DFT results

At the r²SCAN level, oxygen on the phosphorus site (6-fold site) in hexagonal MgFe6P4 (#187) (1 in 12) (remark: doubtful: the cells may be in different spin or electronic states, so their differences needn't come from the stated change) shows a ΔE_sub of -3.29 eV.